{"formula": "Ti2N", "sg": "P4_2/mnm", "case": "K diffusion via vacancies, on Ti's site, paired with a vacancy of Ti", "xc": "DFT (r2SCAN)", "μ(K) at the transition state [μB]": 0, "saddle-point relaxation volume [Å³]": 7.6, "shortest K-N interatomic distance at the saddle point [angstrom]": 2.33, "shortest K-Ti interatomic distance at the saddle point [angstrom]": 2.69}